Relaxed structures from a DFT study of these cases:
- an O vacancy with 2 N in place of 2 O beside it near the interface of amorphous Al2O3 on amorphous InGaZnO4
- an O vacancy near the interface of amorphous Al2O3 on amorphous InGaZnO4

They can include metastable forms and reference structures, such as a clean host or a free molecule. Learned potentials proposed many of the starting structures, and made any amorphous part.

A periodic cell (Al52Ga20In20O158Zn20), relaxed in r2SCAN:
270
Lattice="11 0 0 0 11 0 0 0 25.6374" pbc="T T T"
Ga 8.313 3.744 0.325
O 7.595 9.491 0.262
O 0.302 9.925 0.263
In 2.592 3.933 0.528
Zn 6.918 0.258 0.625
Zn 3.56 0.567 0.683
O 5.746 7.199 0.685
Ga 5.736 5.306 1.066
In 3.607 7.487 1.062
O 1.433 7.722 1.138
In 9.442 9.096 1.064
O 5.893 3.216 1.179
O 9.041 5.271 1.182
In 0.003 6.138 1.179
O 3.881 5.366 1.339
O 9.088 2.606 1.595
O 3.381 9.857 1.622
O 3.105 2.189 1.711
Zn 10.997 2.896 1.661
O 0.44 0.977 1.773
Zn 1.512 9.636 1.828
O 0.994 4.442 2.225
O 5.893 0.308 2.335
O 9.773 7.537 2.506
Ga 5.859 2.115 2.582
O 8.918 10.506 2.599
O 6.474 5.517 2.833
Zn 8.57 5.804 3.024
O 4.377 7.675 3.042
Ga 10.478 0.283 3.162
In 4.412 9.829 3.427
Ga 2.93 2.069 3.514
Zn 8.894 2.822 3.474
O 0.557 9.739 3.538
O 1.177 6.703 3.714
O 7.21 2.074 3.905
O 4.686 2.75 3.888
Zn 5.035 4.747 3.944
Ga 10.857 7.968 3.938
Ga 1.464 4.863 4.005
In 6.23 7.307 4.154
In 7.508 10.913 4.194
O 3.17 0.413 4.348
O 9.545 4.394 4.342
Zn 2.994 7.132 4.27
O 6.218 9.336 4.269
O 10.091 1.428 4.537
O 1.689 2.973 4.476
O 3.287 5.193 4.624
O 8.15 6.831 4.845
O 3.127 8.846 5.129
Zn 1.716 10.139 5.121
Ga 5.927 2.522 5.447
Zn 10.929 3.126 5.432
O 6.398 4.291 5.442
O 10.719 8.129 5.716
O 6.169 0.731 5.819
O 8.64 10.239 5.841
O 0.917 4.908 5.923
O 5.278 6.85 5.949
In 8.461 5.041 5.998
Zn 4.064 0.619 6.1
O 4.325 2.563 6.548
In 2.823 4.169 6.537
In 8.852 8.262 6.697
O 0.845 10.702 6.701
In 9.958 0.598 6.765
Zn 0.414 6.575 6.753
In 3.972 8.075 6.96
O 10.019 2.716 7.096
Zn 5.779 5.337 7.1
O 4.4 10.196 7.277
O 9.546 6.263 7.376
O 1.847 7.664 7.586
In 6.658 10.72 7.646
O 7.45 4.562 7.814
O 7.125 8.64 7.766
O 2.205 2.754 7.913
O 4.018 5.335 7.888
Ga 0.922 9.3 7.893
O 8.514 0.581 8.312
Ga 4.097 2.377 8.514
O 10.205 8.936 8.477
O 6 1.881 8.551
In 7.97 2.649 8.652
In 0.335 3.101 8.875
O 4.311 8.209 9.034
Zn 8.655 5.574 9.065
Ga 4.047 10.091 9.165
O 2.049 9.693 9.325
O 0.044 1.062 9.382
O 3.629 0.866 9.473
O 9.44 3.837 9.662
Ga 4.396 5.37 9.74
Zn 2.272 7.679 9.683
In 6.438 8.154 9.721
O 5.929 10.321 9.654
Zn 1.776 0.498 10.028
O 6.083 6.048 9.972
O 4.273 3.514 10.052
O 1.555 4.193 10.138
Ga 10.041 8.03 10.119
O 8.433 7.123 10.188
In 9.445 0.289 10.444
Zn 5.971 1.183 10.451
O 0.546 7.079 10.491
O 7.911 1.721 10.663
O 3.3 6.449 10.814
Ga 2.793 3.195 11.177
O 9.731 9.441 11.305
O 2.051 1.578 11.595
In 9.109 3.052 11.77
In 1.167 5.483 11.766
Zn 7.257 6.197 11.762
O 5.859 8.642 11.77
O 3.343 9.393 11.844
Ga 4.242 7.568 12.03
O 5.218 1.224 12.206
O 10.889 3.792 12.358
O 10.065 1.091 12.46
O 8.027 4.638 12.464
Zn 4.985 10.338 12.451
O 2.871 4.325 12.586
Ga 0.864 1.322 12.943
O 5.602 6.478 12.891
Ga 9.664 8.913 13.107
O 8.236 7.744 13.212
Ga 2.205 9.131 13.294
O 0.447 8.308 13.447
Zn 4.372 5.011 13.478
O 3.119 7.403 13.519
Ga 5.92 2.041 13.653
Ga 6.497 8.157 13.678
O 7.79 2.22 13.765
O 0.615 5.642 13.783
O 1.451 10.804 13.827
O 5.826 3.825 14.015
Al 7.667 4.135 14.114
O 6.139 10.007 14.082
Al 10.993 4.042 14.152
O 0.76 2.435 14.367
O 9.461 10.02 14.571
Al 0.61 7.065 14.72
In 9.266 1.117 14.802
O 9.354 3.872 14.899
O 7.383 5.606 15.143
O 3.01 9.281 15.12
O 5.284 1.434 15.334
O 4.028 5.725 15.397
Al 3.569 7.557 15.361
O 5.633 7.621 15.383
O 10.142 7.295 15.642
Al 1.827 10.492 15.571
Al 6.126 10.879 15.619
O 2.999 3.398 15.819
O 1.911 6.834 15.845
Al 5.729 5.768 15.902
Al 9.743 9.039 16.049
Al 1.337 2.527 16.095
O 0.612 4.266 16.084
Al 2.399 5.07 16.093
Al 8.591 6.535 16.091
O 7.756 0.337 16.209
O 2.168 1.001 16.313
Al 4.552 2.765 16.377
O 8.128 8.287 16.408
O 0.393 9.72 16.377
O 10.447 1.897 16.524
Al 9.736 3.605 16.711
O 5.666 4.131 16.796
O 5.482 9.805 16.854
Al 6.448 8.255 16.973
O 8.004 2.86 17.262
O 8.895 5.196 17.252
O 3.896 7.712 17.341
O 6.601 6.4 17.456
Al 7.209 4.391 17.64
Al 7.837 1.185 17.764
O 2.678 10.212 17.786
O 4.254 1.941 17.91
O 2.468 5.22 17.873
Al 4.131 9.355 17.88
Al 2.592 1.075 18.148
O 1.488 2.595 18.074
Al 0.934 9.62 18.086
Al 2.663 6.899 18.335
O 10.277 3.545 18.528
O 1.318 7.987 18.591
O 10.14 9.129 18.595
O 6.449 0.576 18.68
Al 10.827 1.815 18.657
Al 1.113 4.323 18.669
O 9.253 0.854 18.775
O 6.701 8.534 18.759
O 0.792 0.231 18.863
O 0.089 5.778 18.942
Al 9.416 5.081 19.235
Al 7.172 6.829 19.192
Al 10.654 7.479 19.307
O 7.434 4.762 19.371
O 8.907 6.868 19.393
Al 5.078 1.558 19.47
O 4.521 9.389 19.671
Al 9.444 10.347 19.674
Al 6.349 10.018 19.804
O 3.297 0.95 19.912
O 3.419 6.769 19.95
O 1.864 4.257 20.365
O 5.921 6.423 20.398
O 0.409 1.948 20.475
O 5.951 2.837 20.473
O 7.959 10.204 20.535
Al 0.937 0.231 20.734
Al 4.811 7.802 20.742
Al 6.14 4.656 20.803
O 5.533 0.395 20.905
O 2.045 9.796 20.887
O 9.753 4.73 20.966
O 0.079 7.514 21.04
Al 3.727 10.529 20.951
Al 2.931 5.501 21.066
O 10.404 10.411 21.117
Al 1.288 3.015 21.494
O 6.164 8.808 21.512
O 4.359 4.612 21.671
Al 6.58 1.689 21.816
Al 0.04 5.804 21.816
Al 1.652 8.193 21.783
O 3.59 8.232 22.032
O 1.801 6.294 22.171
Al 7.577 9.63 22.152
O 8.256 2.361 22.264
O 7.183 4.871 22.324
Al 8.867 4.204 22.406
O 2.685 2.478 22.531
O 0.978 0.502 22.563
O 0.425 3.983 22.66
O 3.847 10.94 22.778
Al 4.135 3.397 22.936
Al 10.597 10.261 22.891
O 6.986 0.126 23.027
O 9.05 9.098 23.02
O 5.607 2.426 23.141
O 9.791 5.946 23.124
Al 2.457 0.872 23.323
O 0.764 8.882 23.297
Al 4.161 7.925 23.643
Al 6.596 5.78 23.727
O 5.035 6.451 23.686
Al 5.342 10.836 23.73
Al 9.297 7.481 23.774
Al 8.698 1.722 23.873
O 9.994 0.54 24.228
O 9.317 3.545 24.235
O 7.601 7.181 24.219
O 5.372 9.142 24.279
Al 0.105 3.949 24.351
O 4.069 3.482 24.716
O 2.849 8.075 24.782
O 2.152 0.561 24.992
Al 5.721 2.645 25.022
Al 1.061 8.407 25.018
O 6.734 4.63 25.12
O 5.191 0.82 25.224
O 7.5 1.955 25.18
O 1.026 5.148 25.241
O 10.29 7.669 25.245
Al 6.578 8.238 25.217
O 0.592 2.594 25.38
Al 0.445 0.759 25.527
